Calculated properties

r²SCAN gives KTi9Ta3C8O6 [P31m] (face: (2 -1 4)) a contribution of {2−14} faces to the surface area of the equilibrium morphology of 22 %.